DFT results

Task: estimate the PET-MAD-S 1.6 (machine-learned potential) result for AsBr2Cl4K2Na [I4/mmm] (remark: without LO-TO splitting).
Answer: ω_max(Γ) 281 cm^-1

Q: What does PET-OMAD-S (machine-learned potential) give for AgGa2Zr [P4/mmm] (at 4.5 GPa) (remark: without LO-TO splitting)?
A: The ω_max(Γ) is 232 cm^-1.

Task: estimate the PBEsol result for InN4Sc2Y [P2/m] (remark: without LO-TO splitting).
Answer: ω_max(Γ) 611 cm^-1

Q: What does PET-OMAD-S (machine-learned potential) give for Ba2CuIr [R3m] ((0001) plane strained biaxially by -1.5%) (remark: without LO-TO splitting)?
A: The ω_max(Γ) is 213 cm^-1.

Q: What does r²SCAN give for Cd3HgTe4 [P-43m] (remark: without LO-TO splitting)?
A: The ω_max(Γ) is 143 cm^-1.

Task: estimate the PET-OMat-S (machine-learned potential) result for AlMgZr6 [P4/mmm] (remark: without LO-TO splitting).
Answer: ω_max(Γ) 261 cm^-1

Q: What does PBEsol give for CsMg4Sb3 [P4/mmm] (remark: without LO-TO splitting)?
A: The ω_max(Γ) is 272 cm^-1.

Task: estimate the r²SCAN result for O6PdPt2Sr [Cmmm] (under biaxial strain of +4.5% in the (100) plane, other dimensions fixed) (remark: without LO-TO splitting).
Answer: ω_max(Γ) 605 cm^-1

Task: estimate the HISS result for AgIn4Ni [P4/mmm] (remark: without LO-TO splitting).
Answer: ω_max(Γ) 189 cm^-1

Q: What does HSE06 give for Hf2InTa [P4/mmm] (remark: without LO-TO splitting)?
A: The ω_max(Γ) is 166 cm^-1.

Q: What does r²SCAN give for AlGaP2 [P-4m2] (remark: without LO-TO splitting)?
A: The ω_max(Γ) is 440 cm^-1.

Task: estimate the HISS result for TaGa2Al3 [P-4m2] (remark: without LO-TO splitting).
Answer: ω_max(Γ) 340 cm^-1